## Au3Al2 (Pnma), (100) surface, 11.9 Å film
HSEsol results
remark: doubtful: it includes the strain energy of another functional's geometry
surface energy: 1.49 J m⁻²

## Cu2Al (Cmcm, #63), (001) face, 10.6 Å film
MACE-MPA-0 (machine-learned potential) results
surface energy: 1.15 J m⁻²

## Ti3Te (Pm-3m, #221), (111) face, 11.8 Å film
HSE results
remark: doubtful: it includes the strain energy of another functional's geometry
surface energy: 1.37 J m⁻²

## CoPdGe2Si2 (R3m, #160), (11-20) face, 4.0 Å film
SG4 results
remark: doubtful: it includes the strain energy of another functional's geometry
surface energy: 1.28 J m⁻²